Formula & Space group & Case & Method & Remark & Result \\
\hline
uncovered (111) face of copper & - & C atom (bonded to 2 H, N and C) of intact adsorbed (3-dimethylaminopropyl)dimethylindium, adsorbed at an areal density of 1.14/nm² & r²SCAN+rVV10 & partly dissociated, with a bond stretched by over 18%; at best metastable, as a reacted form is lower & internuclear distance of the carbon-hydrogen bond 1.10 Å; internuclear distance of the carbon-nitrogen bond 1.49 Å; C-C bond distance 1.52 Å; height above the topmost non-hydrogen atom of the adsorbate-free surface 3.1 Å \\
Si-N cleavage reaction in the SiN_x wet etch by aqueous H₃PO₄ (model cluster Si(NH₂)₂(OH)-NHSiH₃) & - & 4 added explicit waters, c(etchant) = 1 mol/L, along the associative path & ωB97M-V/SMD//B3LYP-D4 & this method missed its lab check; the vibrations don't confirm a saddle & TS1 electronic energy relative to the free reactants (Si-O bond forms) -69.9 kJ mol⁻¹ \\
monoclinic ZrO₂ & P2₁/c & defect pair of the O self-interstitial and Si replacing Zr, charge -1, spin 1/2, about C1 symmetry, nucleus: O with 1 O at 1.99 Å and 3 Zr at 2.16 to 2.17 Å, 1.99 Å from the atom with the most spin & HSE & this charge is never the stable one & principal component of A(¹⁷O) with the smallest absolute value 11.0 MHz; ¹⁷O HFC principal value Aii (second largest in magnitude) 11.8 MHz; ¹⁷O HFC principal value Aii (greatest in magnitude) -220 MHz; core spin-polarisation contribution to A_iso(¹⁷O) 66.8 MHz \\
amorphous InGaZnO₄ quenched at 3 K/ps & - & In atom (bonded to 6 O; 3.87 Å from the defect) at an O vacancy with one H 2.3 Å away (charge -1; as H on metal; the missing O was bonded to 2 In and 1 Ga; the metals nearest to the vacant site are Ga at 1.4 Å, In at 1.8 Å, In at 2.2 Å, Ga at 3.3 Å and Zn at 3.5 Å) & r²SCAN & not checked against measurements; a learned potential made the glass; metals trap two of the electrons, and in HSE06 such forms are almost never as stable as charge +1; without the cell's charged background, about 0.2 eV higher per unit of positive charge; with the core hole its sign may differ & initial-state In 1s core-level binding energy shift relative to the In average in the defect-free film 0.17 eV; In 1s binding energy shift in the initial-state approximation, relative to the same atom without the defect -0.08 eV \\
the aqueous cleavage of the Si-Ge bond of SiF3-Ge(GeH3)3 (a cluster model of SiGe) by F⁻ & - & 3 further explicit waters, etchant at 1 mol/L, associative path & PBE0-D3(BJ)/SMD//B3LYP-D4 & this method missed its lab check & ΔG(I4) relative to reactants at infinite separation, bond broken, new group on the center, 25 °C -0.5 kJ mol⁻¹; ΔG (separated reactants → TS5, H transfer, T = 25 °C) 0.2 kJ mol⁻¹; G(product complex) − G(separated reactants) at 25 °C -86.4 kJ mol⁻¹ \\
freestanding MoSe₂ monolayer with adsorbed SiH₂Cl₂ & - & adsorbed without dissociation, 0.66/nm² & HSE06-D3//r²SCAN+rVV10 & not checked against measurements & energy of adsorption, negative when adsorption is favorable -0.54 eV \\
isolated Cr adatom on Rh(111) at an A step (square microfacet) & - & - & transition-state theory on RPBE with PBEsol's prefactor & the same calculation in r2SCAN+rVV10 missed its lab check on barriers & step-edge diffusion hop rate per path along the lower side of the step at 25 °C 220000 s⁻¹; step-edge diffusion hop rate per path along the lower side of the step at 100 °C 6.8e+06 s⁻¹; step-edge diffusion hop rate per path along the lower side of the step at 250 °C 3.4e+08 s⁻¹; step-edge diffusion hop rate per path along the lower side of the step at 400 °C 2.9e+09 s⁻¹ \\
gas-phase dissociative ionization e⁻ + SbCl2(OiPr) → SbCl2⁺ + OiPr + 2 e⁻ & - & - & r²SCAN-D4//ωB97X-D3(BJ) & not checked against measurements & 0 K thermochemical threshold energy 11.36 eV \\
substitutional Mn on Ti sites at the (113) twin boundary of C54-TiSi₂ & - & one solute per 0.72 nm² of boundary, lattice parameters ordered a < b < c & r²SCAN & not checked against measurements; the fracture surfaces are metastable & Rice-Wang strengthening energy per solute atom (positive = strengthening, negative = embrittling), solute in its most stable site on either fracture surface -0.20 eV; W_sep(segregated) − W_sep(clean), solute at the lowest-energy site on either fracture surface -0.04 J/m2; solute segregation energy to the free surface of TiSi₂, substitutional bulk reference, most favourable site on either fracture surface (negative favours segregation) -1.18 eV \\
polar orthorhombic (Pca21) Hf0.5Zr0.5O2 with uncompensated vacancies on 3.12% of the O sites & - & (001) film at -2% biaxial strain, one quasi-random Hf16Zr16O62 cell, uniform polarization reversal through the tetragonal structure & r²SCAN+rVV10 & not checked against measurements & polarization switching barrier 65.1 meV per formula unit; reaction energy of polarization switching, E_final − E_initial, without dopant rearrangement 0.7 meV per formula unit; half of the polarisation reversal 2P_s along the c-axis 61.6 μC/cm2 \\
shorted capacitor of tetragonal (P4mm) PbTiO3 (001) between Ru(0001) electrodes & - & 11 cation planes thick, ending in TiO2, hcp Ru strained to fit the film, abrupt single-domain model & LDA on r²SCAN+rVV10 geometries & not checked against measurements; a band edge is near the Fermi level in r2SCAN+rVV10, so carriers may spill into the film & E⊥ in the film (normal to the film plane, negative if opposing P) -0.6 MV/cm \\
tantalum carbide (TaC) & Fm-3m & free-standing 0.79 nm diameter [110] nanowire, 14 atoms/cell, cell formula Ta₇C₇, competing magnetic solution, m_max = 0.38 μ_B, Σm_i = 0.93 μ_B & r²SCAN & not checked against measurements; magnetic here, unlike the bulk, perhaps spuriously; functionals differ widely on its moments; another spin state competes & G_ball/A (300 K, transport along the wire) 0.521 ×10¹⁵ S/m² \\